Simulation summary

compound  symmetry  case  theory  remark  defect formation energy [eV]
AlInO3  R32  neutral oxygen vacancy defect (VO) (2-fold site), 40 atoms per supercell, pure elements as reference  PBE  -  4.9
CNNbTa  P3  neutral niobium vacancy defect (VNb) (6-fold site), 36 atoms per supercell, pure elements as reference  PBE  -  6.6
Pd4Y3  R-3  neutral palladium vacancy defect (VPd) (site 2 of 3), supercell of 28 atoms, under palladium-rich conditions  PBEsol  -  1.7
InGaSb2  P1  neutral Ga-on-Sb antisite (next to 3 Ga and 1 In), 36-atom cell, from the pure elements  r2SCAN  doubtful  1.3
Cd4S3Se  P3m1  neutral sulfur self-interstitial (S_i), 32 atoms per supercell, pure elements as reference  PBEsol  doubtful: it includes the strain energy of another functional's geometry  1.1
Al5Ni2  C2/m  neutral aluminum vacancy defect (VAl) (next to 10 Al and 2 Ni), supercell of 28 atoms, under nickel-rich conditions  TPSS  doubtful: it includes the strain energy of another functional's geometry  0.7
Ga8Se5S3  P3m1  neutral Ga interstitial, 48-atom cell, from the pure elements  MACE-MPA-0+D3(BJ) (machine-learned potential)  -  0.7
Ba2TiNbO6  P4/mmm  neutral O vacancy (next to 2 Nb), 30-atom cell, from the pure elements  SevenNet-0 (machine-learned potential)  -  5.7